Simulation summary

We ran r²SCAN on N-site B (B_N) (site 2 of 3) in Nb5WC3N3 (P3m1, no. 156) (1 of 12 replaced) and found that its substitutional energy is 2.37 eV.